First-principles data

AuSbTe (No. 15) by r2SCAN+D4 → net magnetization 0.0 μB/atom
Rb2Te (P63/mmc) by r2SCAN → net magnetization 0.0 μB/atom
Sr2Ni5Si3 (P-3m1) by r2SCAN → net magnetization 0.0 μB/atom
Ba2ZnSi2O7 (No. 15) by r2SCAN+rVV10 → net magnetization 0.0 μB/atom